DFT results

When InSI in Pmmn, #59 is calculated with r²SCAN+rVV10, the volume is 30.8 Å³ per atom.

We ran r2SCAN meta-GGA on TlNbTeO5 in Cc and found that its electronic permittivity by r2SCAN is 4.99.

When Mo3NiB3 in Cmcm, #63 is calculated with DFT-LDA, the density is 9.05 g/cm³ and the states at Fermi level is 0.36 per eV per atom.

When Li2ZnMo2N4 in P63mc (temperature: 300) is calculated with Boltzmann equation in r²SCAN, the mean lattice thermal conductivity at 300 K by the Boltzmann equation in r2SCAN is 14.45 W/(m K), the lattice thermal conductivity in r2SCAN at 300 K in the worst direction is 1.70 W/(m K), the ratio of the lattice thermal conductivity in r2SCAN at 300 K in the best direction to that in the worst is 12.3, the mean width of the phonons, as a share of their frequency, in r2SCAN at 300 K is 0.9 % and the share of the lattice thermal conductivity that is tunnelling between modes at 300 K by the Boltzmann equation in r2SCAN is 2 %.